Calculated properties

## deprotonation of [Hf(C₆H₆O₇)(H₂O)₅]²⁺ in water to give [Hf(C₆H₅O₇)(H₂O)₅]⁺ and H⁺, ligand, in any protonation state: citrate
PBE0-D3(BJ)/SMD//B3LYP-D4 with 12 explicit outer waters results
remark: the same calculation in ωB97M-V/SMD missed its lab check; the method's mean absolute error on like measurements is 2.2 log units
pKa at 25 °C: 0.0

## the aqueous equilibrium [Co(C2H3N3)2(H2O)4]²⁺ ⇌ [Co(C2H2N3)(C2H3N3)(H2O)4]⁺ + H⁺, ligand, in any protonation state: 1,2,4-triazole
PBE0-D3(BJ)/SMD//B3LYP-D4 with 12 explicit outer waters results
remark: the same calculation in ωB97M-V/SMD missed its lab check; the method's mean absolute error on like measurements is 2.2 log units
pKa at 25 °C: 6.6

## reaction [Mg(C₃H₃O₄)(H₂O)₄]⁺(aq) ⇌ [Mg(C₃H₂O₄)(H₂O)₄](aq) + H⁺(aq), ligand, in any protonation state: malonate
ωB97M-V/C-PCM//B3LYP-D4 with no outer waters and a literature proton hydration energy results
remark: the same calculation in ωB97M-V/SMD missed its lab check
pKa at 25 °C: 1.2

## deprotonation of aqueous [Fe(C₂H₃N₃)₂(H₂O)₄]³⁺ to give [Fe(C₂H₃N₃)₂(OH)(H₂O)₃]²⁺ and H⁺, ligand, in any protonation state: 1,2,4-triazole
r2SCAN-D4/SMD//B3LYP-D4 with 12 explicit outer waters results
remark: the same calculation in ωB97M-V/SMD missed its lab check; the method's mean absolute error on like measurements is 2.6 log units
pKa at 25 °C: -2.6

## conversion of aqueous [Y(C₂HO₄)(H₂O)₆]²⁺ and H₂O into [Y(C₂O₄)(H₂O)₇]⁺ and H⁺, ligand, in any protonation state: oxalate
r2SCAN-D4/SMD//B3LYP-D4 with no outer waters and a literature proton hydration energy results
remark: the same calculation in ωB97M-V/SMD missed its lab check; the method's mean absolute error on like measurements is 4.0 log units
pKa at 25 °C: 1.2

## acid dissociation [TiO(C₂H₃O₂)₂(H₂O)₂] ⇌ [Ti(C₂H₃O₂)₂(OH)₃]⁻ + H⁺ in water, ligand, in any protonation state: acetate
DLPNO-CCSD(T)/CBS//B3LYP-D4 plus ωB97M-V/SMD solvation with no outer waters and a literature proton hydration energy results
remark: the same calculation in ωB97M-V/SMD missed its lab check; the method's mean absolute error on like measurements is 4.4 log units
pKa at 25 °C: 12.8

## conversion of aqueous [Zr(C₂H₃O₂)(OH)(H₂O)₅]²⁺ and H₂O into [Zr(C₂H₃O₂)(OH)₂(H₂O)₅]⁺ and H⁺, ligand, in any protonation state: acetate
ωB97M-V/SMD//B3LYP-D4 with 12 explicit outer waters plus a DLPNO-CCSD(T) correction found without them results
remark: the same calculation in ωB97M-V/SMD missed its lab check; the method's mean absolute error on like measurements is 1.9 log units
pKa at 25 °C: 4.4

## the aqueous equilibrium [In(C4H4O6)(H2O)4]⁺ + H2O ⇌ [In(C4H4O6)(OH)(H2O)4] + H⁺, ligand, in any protonation state: L-tartrate
ωB97M-V/SMD//B3LYP-D4 with no outer waters and a literature proton hydration energy results
remark: this method missed its lab check; the method's mean absolute error on like measurements is 4.1 log units
pKa at 25 °C: 0.3
standard Gibbs energy of reaction at 25 °C: 2.0 kJ/mol